[PBEsol] α-cristobalite SiO₂(101) with a single-silanol density of 4.9 nm⁻², band of the O-H stretch of weakly hydrogen-bonded OH bonded to Si (one mode per cell) at the reacting site before the step Y-O-H* + HfCl4 → Y-O-HfCl3* + HCl (earlier: YCp3 binds at O-H and loses Cp as CpH, then H2O replaces the grafted group's Cp with OH, releasing CpH (twice)), 1.6 nm² cell (remark: such values missed their lab check in r2SCAN+rVV10; one OH had gained or lost an atom beforehand, which the equation doesn't show): vibrational frequency in the harmonic approximation = 3461 cm⁻¹